Simulation summary

## NiCr2O4 [Ima2]
r2SCAN+U and HSE06 results
low-frequency dielectric constant: 9.4

## monoclinic Gd₂Si₄CN₆ [#14]
r2SCAN and HSE06 results
low-frequency dielectric constant: 16.9

## monoclinic Ni₂GaS₃ [#9]
r2SCAN+U and PBEsol+U results
low-frequency dielectric constant: 12.7

## paraelectric SbSI
r2SCAN and r2SCAN+rVV10 results
low-frequency dielectric constant: 119.0
observed: SbSI (phase not stated): static permittivity 2200 (273 K)

## orthorhombic AgInTeSe [#24]
r2SCAN and r2SCAN+rVV10 results
low-frequency dielectric constant: 11.9

## vacancy-ordered double perovskite Cs₂TiCl₆
r2SCAN and r2SCAN+rVV10 results
low-frequency dielectric constant: 5.8

## Ag2CdSiTe2Se2 [Fmm2]
r2SCAN and r2SCAN+rVV10 results
low-frequency dielectric constant: 11.3

## CdZnSe2 [P3m1]
r2SCAN and r2SCAN+rVV10 results
low-frequency dielectric constant: 9.6

## orthorhombic CdP₂
r2SCAN results
low-frequency dielectric constant: 10.6

## rhombohedral CaSnN₂ [#166]
r2SCAN results
low-frequency dielectric constant: 20.9

## orthorhombic LaMoO₄ [#63]
r2SCAN+U and HSE06 results
low-frequency dielectric constant: 17.1

## Li2CoSiO4 [Pna21]
r2SCAN+U and HSE06 results
low-frequency dielectric constant: 6.2